Calculated properties

HSE06 run on gamma-tellurium(IV) oxide [P2₁2₁2₁, No. 19] finished: calculated bandgap = 4.25 eV [experiment: TeO2 (P41212): optical gap 3.5 eV]